DFT results

- upward diffusion of subsurface fluorine at the Co/Si-terminated (110) facet of CoSi2, areal density 1.2 F atoms/nm², from the strongest binding site no more than 2.15 Å below the surface to the strongest one on it: r2SCAN+rVV10 + harmonic transition-state theory on rescaled rev-vdW-DF2 geometries and vibrations (remark: not checked against measurements) log₁₀[k(200 °C)/s⁻¹] 10.3, log₁₀[k(300 °C)/s⁻¹] 10.7, log₁₀[k(400 °C)/s⁻¹] 11.0
- bulkward diffusion of N at Ni(111) (ferromagnetic), 4.2 nitrogen adatoms per square nanometer (2 per cell), all left on the surface but the most weakly bound, which moves from its best surface site to its best buried site no deeper than 2.15 Å: rev-vdW-DF2 + harmonic transition-state theory (remark: not checked against measurements; the saddle leads to a state with another adatom moved) log₁₀[k(200 °C)/s⁻¹] 2.8, log₁₀[k(300 °C)/s⁻¹] 4.6, log₁₀[k(400 °C)/s⁻¹] 5.9
- amorphous HfAl2O5, reaction Hf-O + H2 → Hf-H + H-O of one molecule with one Hf-O bond, at one 1.93 Å bond picked for a low transition state, with the attacked Hf bonded to 7 O, and the leaving O to 2 Hf at an angle of 150° to the bond: transition-state theory on r2SCAN+rVV10 (remark: not checked against measurements; a learned potential made the glass; the search is unsure in glasses with a metal; rough, as the saddle's unstable mode wasn't resolved; the attacked bond doesn't fully break; no tunnelling or back reaction) log10 of the first-order rate constant in s⁻¹ at 400 °C for a molecule adjacent to the bond 6.2, log10(r/s⁻¹) for the per-bond rate r at 400 °C and an equilibrium gas pressure of 1 bar -5.0, log10 of the first-order rate constant in s⁻¹ at 900 °C for a molecule adjacent to the bond 8.7, log10(r/s⁻¹) for the per-bond rate r at 900 °C and an equilibrium gas pressure of 1 bar -0.3
- outward O diffusion at PtSi(011) (Si-terminated), lattice parameters ordered b < a < c, 1.3 atoms nm⁻² O, O moving from its lowest-energy site at 0–2.37 Å depth up to its lowest-energy site on the surface: rev-vdW-DF2 + harmonic transition-state theory (remark: not checked against measurements; metastable, as a structure with a displaced host atom lies lower; the saddle leads to a state with a displaced host atom) log₁₀[k(200 °C)/s⁻¹] 0.9, log₁₀[k(300 °C)/s⁻¹] 3.0, log₁₀[k(400 °C)/s⁻¹] 4.5